At the r²SCAN level, the Zr2CoNi (2 1 0) surface in Fm-3m shows a surface energy of 2.07 J/m².
At the r²SCAN level, the (130) surface of clinopyroxene ZnSiO3 in C2/c shows a surface energy of 1.00 J/m².
At the r²SCAN level, the (0001) surface of Zr2ZnN in P63/mmc shows a surface energy of 1.60 J/m².
At the r²SCAN level, the (20-1) surface of SiTeS in C2/m (remark: perhaps lowered by a distortion) shows a surface energy of 0.04 J/m².
According to r2SCAN+rVV10, the Rb2AgVSe4 (0 1 1) surface in Fddd has a surface energy of 0.23 J/m².
At the r²SCAN level, the Pd3Ag5 (2 2 1) surface in Cmmm shows a surface energy of 1.11 J/m².
According to r²SCAN, the zircon-type thorium silicate (3 1 0) surface has a surface energy of 1.12 J/m².
According to r2SCAN+rVV10, the (010) surface of Pd6Se in Pnma has a surface energy of 1.27 J/m².
According to r²SCAN, the Mg3Pd3Au2 (0 1 0) surface in Pbam has a surface energy of 1.31 J/m².
According to r2SCAN+rVV10, the SrBiVO5 (1 0 -2) surface in P-1 has a surface energy of 0.60 J/m².
At the r2SCAN+rVV10 level, the NaAgTe (1 1 1) surface in Pnma shows a surface energy of 0.50 J/m².
According to r²SCAN, the Ta8Ir (2-1-13) surface in R-3 has a surface energy of 2.69 J/m².